Compound; Symmetry; Theory; Average volume per atom [Å³ per atom]
tetragonal Bi5Sn3Tb; No. 129; r2SCAN+rVV10; 32
orthorhombic Sc3LaO6; No. 19; DFT (r2SCAN); 13
rhombohedral ReTiBiKO6; No. 160; hybrid DFT (HSE06); 13
hexagonal TiSrSi4N7; No. 186; DFT (r2SCAN); 11